Computed values

Task: estimate the optB88-vdW result for the (001) surface plane of As2Sc3Se (Immm, #71) (11.5 Å slab).
Answer: workfunction 3.8 eV

Task: estimate the DFT-PBEsol result for the (100) surface of VW2GeSi5 (Fmm2) (4.5 Å film).
Answer: specific surface energy 2.3 J m-2

Task: estimate the DFT-HSE06 result for CoFe4MnNi2Pd2Pt2 (Pm, #6).
Answer: computed bandgap energy 0.0 eV

Task: estimate the DFT-PBEsol result for the (100) surface plane of Ag3Mg3Zn2 (Immm, #71) (8.3 Å slab).
Answer: workfunction 3.7 eV

Task: estimate the DFT-HSE06 result for a Cd atom occupying a Na lattice site in CsNaSe (P4/nmm, #129) (1 out of 8) (remark: doubtful: it includes the strain energy of another functional's geometry).
Answer: substitutional energy 2.1 eV

Q: What does DFT-HSE06 give for a neutral N interstitial in Ag3Sn (P63/mmc) (24-atom cell, Sn-rich) (remark: doubtful: it includes the strain energy of another functional's geometry)?
A: The formation enthalpy is 3.5 eV.

Q: What does r²SCAN+SOC give for the (110) surface plane of Ba3Ca (P4/mmm, #123) (16.9 Å slab)?
A: The workfunction is 2.4 eV.

Task: estimate the BLYP result for the (11-20) surface plane of Ge3Sn (R-3, #148) (15.5 Å slab).
Answer: density of states N(E) averaged over approximately E_F ± 0.2 eV 0.330 states/eV per atom

Task: estimate the DFT-r2SCAN result for Ca2RaSb2 (P-3m1, #164).
Answer: cell length a 5.219 Å and c-axis lattice parameter 8.607 Å

Task: estimate the r²SCAN+rVV10 result for the (10-10) surface plane of Co2Ga4IrNi (R-3m, #166) (3.6 Å slab).
Answer: workfunction 4.5 eV

Task: estimate the DFT-PBEsol result for CGa6Zr10 (P-31m, #162).
Answer: formation enthalpy -0.7 eV per atom

Task: estimate the DFT-PBEsol result for a (110) film of VPd2Cu (about 8 Å thick).
Answer: workfunction 4.7 eV

Q: What does optB88-vdW give for the (101) surface of HfTa4Si3 (I4/mcm) (9.0 Å film)?
A: The computed bandgap energy is 0.0 eV.

Task: estimate the DFT-HSE06 result for the (010) surface plane of AgBaTe3V (P21/m, #11) (8.5 Å slab).
Answer: maximum atom-resolved spin moment 2.671 μ_B

Task: estimate the r²SCAN+SOC result for a Ti atom occupying a Zr lattice site (next to 2 N and 2 Ru) in N2RuZr4 (Cmcm, #63) (1 out of 16).
Answer: density of states N(E) averaged over approximately E_F ± 0.4 eV 0.453 states/eV per atom

Q: What does HSEsol give for Pt2S3Se (C2/m)?
A: The computed bandgap energy is 1.5 eV.

Task: estimate the DFT-r2SCAN result for a neutral Zn vacancy (site 1 of 7) in MgZn7SeTe7 (Cm) (32-atom cell).
Answer: mean outward displacement of first-shell atoms from the defect site -0.104 Å and max. displacement of host atoms 0.220 Å

Task: estimate the DFT-PBEsol result for Zn substituting for Pd (next to 1 In, 6 Pd and 7 Ti) in Ti2Pd3In (P-3m1) (1 in 18).
Answer: density of states N(E) averaged over approximately E_F ± 0.4 eV 0.877 states/eV per atom

Task: estimate the DFT-r2SCAN result for the (010) surface plane of FeGaGe (Fddd, #70) (6.4 Å slab).
Answer: workfunction 4.1 eV

Task: estimate the LDA+U result for CrMn3S6 (R-3, #148).
Answer: density of states N(E) averaged over approximately E_F ± 0.4 eV 0.364 states/eV per atom, spin polarisation in the vicinity of the Fermi level 81.56 % and maximum atom-resolved spin moment 3.929 μ_B

Q: What does optB88-vdW give for the (11-20) surface plane of CGaTi2 (R3m, #160) (4.6 Å slab) (remark: doubtful: it includes the strain energy of another functional's geometry)?
A: The specific surface energy is 2.5 J m-2.

Q: What does MACE-MPA-0 (machine-learned potential) give for Co4Fe3 (I4/mmm, #139)?
A: The formation enthalpy is 0.0 eV per atom.

Q: What does DFT-r2SCAN give for Al2As2InN (Cm, #8)?
A: The volume is 19 Å³ per atom.

Task: estimate the r²SCAN+rVV10 result for the (100) surface of ZrNbN (P4/nmm) (4.9 Å film).
Answer: computed bandgap energy 0.0 eV